{"formula": "PbSnMgTe3", "sg": "C2/m", "case": "C2 order with 57% unlike pairs", "xc": "PBEsol", "remark": "doubtful: a label or description may not fit the structure that was computed", "median optical transition energy E_med [eV]": 2.162, "total energy with respect to the Imm2-ordered phase [meV/atom]": -6.601}
{"formula": "scheelite-type F4SrZn", "case": "(100) plane strained biaxially by +1.5%, remaining dimensions unchanged", "xc": "r2SCAN", "median optical transition energy E_med [eV]": 14.09, "total energy per atom referenced to zero strain [meV/atom]": 1.929, "direction-averaged in-plane stress σip (positive for tension) [GPa]": 2.058}